First-principles data

| crystal | symmetry | case | functional | remark | isotropic hyperfine interaction a_iso with platinum-195 [MHz] |
|---|---|---|---|---|---|
| GaN | - | interstitial Pt, charge +1, spin 1/2, about C1 symmetry, nucleus: Pt with 3 N at 1.95 to 2.45 Å and 5 Ga at 2.23 to 2.67 Å, part of the defect and with the most spin | DD-PBE0 on HSE06 geometries | transition-metal guests' couplings missed their lab check; much of the isotropic part may be the PAW potential's error; the orbital term is left out, and may be large | -507 |
| Si | - | Pt–Li defect pair (Pt_Si–Li_i), charge 0, spin 1/2, about C1 symmetry, nucleus: Pt with 4 Si at 2.34 to 2.36 Å and 1 Li at 2.50 Å, part of the defect and with the most spin | DD-PBE0 on HSE06 geometries | transition-metal guests' couplings missed their lab check; the ground state is unsure; much of the isotropic part may be the PAW potential's error; the orbital term is left out, and may be large | -239 |
| C | Fd-3m | Pt on C's site, charge -1, spin 3/2, about Td symmetry, nucleus: Pt with 4 C at 1.88 Å, part of the defect and with the most spin | DD-PBE0 on HSE06 geometries | transition-metal guests' couplings missed their lab check; much of the isotropic part may be the PAW potential's error; the orbital term is left out, and may be large | -553 |